Within LAK, MnCo7 (space group Fm-3m) (+2% biaxial strain in the (001) plane) is found to have a magnetization M of 1.99 Bohr magnetons per atom.
p-chloranil (C6Cl4O2) (biaxially strained by +0.75% in the (001) plane) was studied in HSE06+D3 (remark: doubtful), where its electron band mass equals 4.69 m0.